{"formula": "scheelite-type bismuth arsenate", "case": "hole carriers", "xc": "HSE06 with spin–orbit coupling", "Seebeck coefficient at 600 K (doping 1e+18 per cm³) [μV/K]": 727, "Seebeck coefficient at 600 K (doping 1e+19 per cm³) [μV/K]": 528, "Seebeck coefficient at 600 K (doping 1e+20 per cm³) [μV/K]": 332, "Seebeck coefficient at 600 K (doping 1e+21 per cm³) [μV/K]": 149}
{"formula": "Be2SeS", "sg": "P-4m2", "xc": "r2SCAN", "energy above hull [meV/atom]": 16, "cohesive energy [eV/atom]": 4.33, "density [g/cm³]": 3.40}
{"formula": "rhombohedral Li3VO4·6H2O", "sg": "R3", "xc": "r2SCAN", "remark": "signs depend on the cell's orientation", "piezoelectric strain coefficient (d11) [pC/N]": -0.1, "piezoelectric strain coefficient (d14) [pC/N]": -0.9, "piezoelectric strain coefficient (d15) [pC/N]": -2.3, "piezoelectric strain coefficient (d22) [pC/N]": 1.2, "piezoelectric strain coefficient (d31) [pC/N]": -1.3, "piezoelectric strain coefficient (d33) [pC/N]": 1.6}
{"formula": "monoclinic ZnMg5O6", "sg": "C2/m", "case": "T/K = 600", "xc": "r2SCAN", "frequency below which heat is carried (50%) [cm-1]": 101, "frequency below which heat is carried (90%) [cm-1]": 416}
{"formula": "trigonal Ge3Te2Se", "sg": "P3m1", "case": "hole carriers", "xc": "r²SCAN with spin–orbit coupling", "remark": "The undoped crystal's own electrons and holes change the coefficient by 10 μV/K or more up to 10¹⁸ per cm³ at 600 K and up to 10¹⁹ at 900 K, and the second set's often at heavier doping and lower temperature too. Those values, of which some even have their sign reversed, hang on the gap, and on giving electrons and holes the same relaxation time. r2SCAN usually makes a gap too narrow. HSE06 gives these bands a gap of 0.57 eV", "Seebeck coefficient at 900 K (doping 1e+18 per cm³) [μV/K]": -70, "Seebeck coefficient at 900 K (doping 1e+19 per cm³) [μV/K]": 177, "Seebeck coefficient at 900 K (doping 1e+20 per cm³) [μV/K]": 241, "Seebeck coefficient at 900 K (doping 1e+21 per cm³) [μV/K]": 101}
{"formula": "orthorhombic WSr3N4", "sg": "Pmn2_1", "xc": "r2SCAN", "remark": "has imaginary modes", "most imaginary phonon frequency [cm-1]": -22, "highest phonon frequency [cm-1]": 891, "highest longitudinal phonon frequency at gamma [cm-1]": 886}
{"formula": "tetragonal PbYb", "sg": "P4/mmm", "xc": "r2SCAN", "nearest neighbours (Yb–Pb) [Å]": 3.36}
{"formula": "orthorhombic Nb8SrO14", "sg": "Pbam", "xc": "HSE06 with spin–orbit coupling", "undoped conductivity over relaxation time (a, 600 K) [×10¹⁸ per Ω m s]": 0.0012, "undoped conductivity over relaxation time (a, 900 K) [×10¹⁸ per Ω m s]": 0.033, "undoped conductivity over relaxation time (b, 600 K) [×10¹⁸ per Ω m s]": 0.0012, "undoped conductivity over relaxation time (b, 900 K) [×10¹⁸ per Ω m s]": 0.034, "undoped conductivity over relaxation time (c, 600 K) [×10¹⁸ per Ω m s]": 0.0031, "undoped conductivity over relaxation time (c, 900 K) [×10¹⁸ per Ω m s]": 0.097}
{"formula": "trigonal NbAl3Ca3Si2O14", "sg": "P321", "xc": "r2SCAN", "refractive indices for light polarised (across c)": 1.760, "refractive indices for light polarised (along c)": 1.811}
{"formula": "ZnS", "sg": "P3m1", "xc": "r2SCAN", "remark": "signs depend on the cell's orientation", "Pockels coefficient (r33) [pm/V]": -2.07, "Pockels coefficient (r13) [pm/V]": 1.01, "Pockels coefficient (r51) [pm/V]": 1.01, "Pockels coefficient (r22) [pm/V]": 0.89}
{"formula": "monoclinic ZrCu2Ca2S5", "sg": "C2/m", "case": "T/K = 300", "xc": "r2SCAN", "frequency below which heat is carried in 100 nm grains (50%) [cm-1]": 61, "frequency below which heat is carried in 100 nm grains (90%) [cm-1]": 178}
{"formula": "trigonal PbAs2O6", "sg": "P-31m", "xc": "r2SCAN", "volume [Å³/atom]": 12.7}
{"formula": "trigonal CaNb2O6 (calcium metaniobate)", "sg": "P-31m", "xc": "r2SCAN", "nearest neighbours (Nb–O) [Å]": 1.99, "nearest neighbours (Ca–O) [Å]": 2.40}
{"formula": "monoclinic InBiSeS2", "sg": "P2_1/m", "case": "T/K = 300", "xc": "r²SCAN+rVV10", "frequency below which heat is carried (50%) [cm-1]": 26, "frequency below which heat is carried (90%) [cm-1]": 97}
{"formula": "ErFeO3", "sg": "Pnma", "xc": "r²SCAN+U", "rms displacement along one axis at 0 K (Er) [Å]": 0.031, "rms displacement along one axis at 0 K (Fe) [Å]": 0.037, "rms displacement along one axis at 0 K (O) [Å]": 0.054}
{"formula": "tetragonal NaKO", "sg": "P4/nmm", "xc": "r2SCAN", "rms displacement along one axis at 0 K (K) [Å]": 0.067, "rms displacement along one axis at 0 K (Na) [Å]": 0.063, "rms displacement along one axis at 0 K (O) [Å]": 0.067}